Simulation summary

crystal, case, functional, remark, defect level (+2/+1) above EV of a-In3GaZn2O8 [eV]
Si on Hf's site near the interface of amorphous HfO2 on amorphous In3GaZn2O8, "0.2 Å into the amorphous In3GaZn2O8 from interface 1, at a site bonded to 6 O", HISS, one site in one model; a metastable level in HSE06; involves a charge at which the stack's own anions bond to each other; not converged with the cell's size; the same calculation in HSE06 missed its lab check, 1.98